First-principles data

Ta2Pt2S6TeSe, nanosheet / r²SCAN (remark: doubtful: it includes the strain energy of another functional's geometry) / enthalpy of mixing from the two-dimensional end members TaPtS3Se and TaPtS3Te of the same structure type -0.859 meV/atom
B2 RuAl (Pm-3m) / r²SCAN+rVV10 / density of states N(E) averaged over approximately EF ± 0.4 eV 0.705 states/eV per atom
Sn3S2Se4 (Cm), nanosheet, 1 ML / HSE06@PBE / calculated bandgap 1.49 eV
ordered GaP0.5Sb0.5, (11-20) slab, ca. 8 Å thick, outermost antimony exchanged for bismuth / GGA-PBE / conduction band minimum below the vacuum level 3.66 eV
NaBaPdH3 (P63/mmc), substitutional calcium on the sodium site (Ca_Na), 1-in-6 replacement / revPBE (remark: doubtful: it includes the strain energy of another functional's geometry) / substitutional energy -0.01 eV
NiAgCu2 (P21/m) / EAM (force field) / mean atomic volume 13.4 A^3/atom
ordered InP0.25As0.75 (Amm2) / PW91 / mean atomic volume 28.5 A^3/atom
(001) ullmannite-type PdSbS surface, 9.4 Å thick film / r²SCAN / workfunction 4.91 eV